Simulation summary

DFT (r2SCAN) run on (110) LiHgAl3Si3O12 surface (space group P-1, #2) finished: energy change upon NH3 adsorption on a metal or metalloid ion = -1.87 eV
r²SCAN+U run on MoB2O6 (space group C2) finished: compression modulus = 61 GPa
DFT (r2SCAN) run on scandium zirconium oxide ScZr3O (space group Pm-3m, #221) finished: compression modulus = 120 GPa
DFT (r2SCAN) run on ScPt3 (space group R-3m), neutral Sc vacancy, Sc-rich finished: formation enthalpy = 5.5 eV
hybrid DFT (HSE06) run on Sr17O16(O2) (space group P-6m2) finished: calculated band-gap energy = 3.4 eV
HSE06+D3 run on CaAl2Si2As2 (space group R-3m) finished: calculated min. direct gap = 2.12 eV, calculated fundamental gap including spin–orbit effects = 0.62 eV, volumetric mass density = 3.33 g cm⁻³, E_hull (compound itself excluded from the hull) = 17 meV atom⁻¹
DFT (r2SCAN) run on Si5O4N4 (space group Pmc2_1, #26) finished: compression modulus = 154 GPa
DFT (r2SCAN) run on LiSr3AlSb2Se2 (space group P2/m, #10) finished: compression modulus = 42 GPa
DFT (r2SCAN) run on SrPbIn2Ge8N14 (space group P-4) finished: average volume per atom = 13 Å3/atom
DFT (r2SCAN) run on ZnBeSi2N4 (space group Pc, #7) finished: volumetric mass density = 4.17 g cm⁻³, E_hull (compound itself excluded from the hull) = 31 meV atom⁻¹, atomization energy per atom = 5.37 eV/atom
DFT (r2SCAN) run on Pt2SbTe (space group Pmmn), interstitial H finished: E_bind (single H interstitial) = 0.16 eV, relaxation volume Ω_rel of an interstitial hydrogen atom = 12.5 Å³, change in the cell's net magnetic moment due to a single hydrogen interstitial = 0.00 μ_B
DFT (r2SCAN) run on (21-30) Zr3Re2Si3C surface (space group P6_3/mcm, #193) finished: specific surface energy = 1.9 J/m^2
HSEsol run on Ca2Bi3SbO12 (space group P312, #149) finished: calculated band-gap energy = 3.2 eV
hybrid DFT (HSE06) run on GaSbO4 (space group P-421m) finished: calculated min. direct gap = 3.09 eV, calculated fundamental gap including spin–orbit effects = 3.09 eV
DFT (r2SCAN) run on MgPdAl intermetallic (space group Pnma, #62) finished: average volume per atom = 17 Å3/atom
r²SCAN+rVV10 run on YTeCl (space group Pnma, #62) finished: magnetization M = 0.0 μB per atom